Within PBEsol ΔSCF on r2SCAN+rVV10 geometries, a surface Y atom (bonded to 5 O, and to Cl of the adsorbate; 1.3 Å below the adsorbate-free surface's top heavy atom; one of 2 alike) beside intact adsorbed MoO2Cl2 on Y₂O₃(111) (bixbyite, clean surface) (coverage 0.52 per nm²) (remark: its lab check passed, but had no case like this; partly dissociated, with a bond stretched by over 18%; its calibration, in a metal, may not carry over; at best metastable, as a reacted form is lower; less sure for a transition metal in a compound) is found to have an Y 3d5/2 core ionization energy (relative to the vacuum level of the surface with no adsorbate, calibrated using one experimental peak) of 160.88 eV.